DFT results

Ti₂TaC₂N (P3̄m1, no. 164), dilute limit of Cu doping
functional: DFT (r2SCAN)
enthalpy of dissolution per Cu atom: 2.66 eV
enthalpy of solution of Cu at saturation: 2.66 eV
ΔV_rel(Cu): 9.1 Å³
change in heat of solution ΔH_sol on going from the elemental reference to saturation: 0.00 eV